Computed values

We ran BEEF-vdW on In4AlAs5 (space group Cm) (+1.5% biaxial strain in the (100) plane, other dimensions held) (remark: doubtful: the gap is so narrow that the bands may be crossed or inverted) and found that its calculated band gap E$_{g}$ is 0.02 eV.
When Nb$_{4}$Ga$_{3}$ (space group P6/mmm) (+1% uniaxial strain along [1-100], other dimensions held) is calculated with PBEsol, the calculated band gap E$_{g}$ is 0.00 eV.
When CuGaSnSe$_{4}$ (space group Imma) (on the lattice of CuAlSnSe4) is calculated with r2SCAN, the calculated band gap E$_{g}$ is 0.33 eV. In experiments on unstrained CuGaSnSe4 (tetragonal), the band gap is 1.42 eV.
We ran PBEsol on antifluorite K2ReCl6 (space group Fm-3m) (remark: not the ground state) and found that its calculated band gap E$_{g}$ is 0.75 eV.